First-principles data

1. Ba2Pd2Cu15 in No. 166: r²SCAN mean Bader basin volume (Ba) 22.7 Å³, mean Bader basin volume (Pd) 16.4 Å³, mean Bader basin volume (Cu) 13.8 Å³
2. CaZn11Al in No. 12: r²SCAN mean Bader basin volume (Ca) 13.7 Å³, mean Bader basin volume (Zn) 16.0 Å³, mean Bader basin volume (Al) 11.6 Å³
3. Pd2SnTe3 in No. 164: r2SCAN+rVV10 mean Bader basin volume (Pd) 19.1 Å³, mean Bader basin volume (Sn) 23.3 Å³, mean Bader basin volume (Te) 28.0 Å³
4. KBr4 in P-1: r2SCAN+rVV10 mean Bader basin volume (K) 21.6 Å³, mean Bader basin volume (Br) 36.2 Å³
5. CsAgUTe3 in No. 63: r2SCAN+rVV10 mean Bader basin volume (Cs) 38.2 Å³, mean Bader basin volume (Ag) 22.6 Å³, mean Bader basin volume (U) 22.7 Å³, mean Bader basin volume (Te) 43.5 Å³
6. Mn5GeB2 in I4/mcm: r²SCAN mean Bader basin volume (Mn) 10.4 Å³, mean Bader basin volume (Ge) 15.9 Å³, mean Bader basin volume (B) 8.9 Å³
7. BaSrSn2Sb in No. 44: r2SCAN+rVV10 mean Bader basin volume (Ba) 30.4 Å³, mean Bader basin volume (Sr) 22.1 Å³, mean Bader basin volume (Sn) 39.6 Å³, mean Bader basin volume (Sb) 47.7 Å³
8. SrEuGeSe4 in Ama2: r2SCAN+rVV10 mean Bader basin volume (Sr) 19.3 Å³, mean Bader basin volume (Eu) 22.2 Å³, mean Bader basin volume (Ge) 15.1 Å³, mean Bader basin volume (Se) 35.2 Å³
9. CeAu3Al7 in No. 167: r²SCAN mean Bader basin volume (Ce) 20.4 Å³, mean Bader basin volume (Au) 35.2 Å³, mean Bader basin volume (Al) 10.7 Å³
10. Ca4AsS2Br in No. 139: r2SCAN+rVV10 mean Bader basin volume (Ca) 13.8 Å³, mean Bader basin volume (As) 39.7 Å³, mean Bader basin volume (S) 35.0 Å³, mean Bader basin volume (Br) 33.5 Å³
11. Pd8AuBi2 in No. 44: r²SCAN mean Bader basin volume (Pd) 16.5 Å³, mean Bader basin volume (Au) 19.8 Å³, mean Bader basin volume (Bi) 19.5 Å³
12. CaCu2S2 in P-3m1: r²SCAN mean Bader basin volume (Ca) 12.6 Å³, mean Bader basin volume (Cu) 13.2 Å³, mean Bader basin volume (S) 23.2 Å³